DFT results

| formula | space group | experiment | method | remark | magnetic moment per atom [μB per atom] |
|---|---|---|---|---|---|
| Na$_{4}$OBr$_{2}$ | I4/mmm | - | DFT-PBE | - | 0.00 |
| AgMnO$_{3}$ | P-1 | - | r2SCAN+U | - | 0.40 |
| Hg | Fd-3m | - | DFT-PBE | - | 0.00 |
| AgBiS$_{2}$ | P-31m | - | r2SCAN+D4 | - | 0.00 |
| CaSnO3 | R-3 | - | r2SCAN+rVV10 | - | 0.00 |
| Na2PtP | Cmcm | - | DFT-r2SCAN | - | 0.00 |
| AgF8W | #186 | - | r2SCAN+U+rVV10 | - | 0.00 |
| Pa$_{2}$Ag | R-3m | - | optB86b-vdW | - | 0.00 |
| Y$_{2}$Fe$_{6}$Co$_{9}$Al$_{2}$ | R-3m | - | DFT-r2SCAN | - | 1.55 |
| DyRh2Si2 | I4/mmm | - | DFT-PBE | 4f moments left out | 0.00 |
| GdAuAl | Pnma | - | DFT-r2SCAN | the magnetic order is undecided | 2.45 |
| Na$_{5}$Fe$_{3}$O$_{8}$ | P-1 | - | r2SCAN+U | - | 0.00 |
| Ba2Pd6Cd11 | R-3m | - | DFT-r2SCAN | - | 0.00 |
| ErCl$_{3}$ | R-3c | - | DFT-r2SCAN | 4f moments left out | 0.00 |
| ScNiAs | F-43m | - | DFT-PBE | - | 0.00 |
| Ga2SnS4 | P3m1 | - | r2SCAN+rVV10 | - | 0.00 |
| Na$_{2}$SiSe$_{3}$ | Ama2 | - | DFT-r2SCAN | - | 0.00 |
| SnSO4 | C2221 | - | DFT-PBE | - | 0.00 |
| PbCoIO$_{6}$ | P312 | - | r2SCAN+rVV10 | - | 0.00 |
| Mo2O5 | Cmmm | - | r2SCAN+U | - | 0.29 |
| Pt2Si2Sm | #139 | - | DFT-PBE | 4f moments left out | 0.00 |
| Ba$_{3}$Ir(CN)$_{3}$ | P6$_{3}$/m | - | DFT-r2SCAN | - | 0.00 |
| Heusler Co2TiAl | Fm-3m | saturation moment per atom 0.175 μB (L2_1) | DFT-r2SCAN | - | 0.00 |
| TlBF$_{4}$ | F-43m | - | DFT-PBE | - | 0.00 |